Calculated properties

Task: estimate the a learned potential, Reuss's bound at 300 K, on a structure that the potential relaxed and DFT didn't result for BaPt4Sn12 in #204.
Answer: Reuss bulk modulus at 300 K by a learned potential 85.7 GPa

Task: estimate the HSE06 result for AlCaO5Ta in #15.
Answer: calculated band gap 5.6 eV

Q: What does HSE06 give for Ca2YH2F5 in P3m1?
A: The calculated band gap is 3.7 eV.

Q: What does PBEsol, from the Fermi surface give for Ba4Pd3Si5 in R3?
A: The mean plasma frequency is 1.88 eV.

In the lab, YSF (P4/nmm) shows a density of 4.79 g/cm³ (tetragonal PbFCl type, X-ray density).
Task: estimate the r²SCAN result for PbFCl-type yttrium sulfofluoride.
Answer: density 4.77 g/cm³ and cohesive energy 5.99 eV/atom

Task: estimate the r²SCAN result for BiNi3S3 in #5.
Answer: volume 18 Å³/atom

Q: What does r²SCAN give for CaZrF6 (calcium zirconium hexafluoride) in #11 (nonmagnetic calculation)?
A: The density is 4.24 g/cm³ and the cohesive energy is 5.78 eV/atom.

Task: estimate the r²SCAN result for LuPd2 in #139.
Answer: net magnetic moment 0.0 μB/atom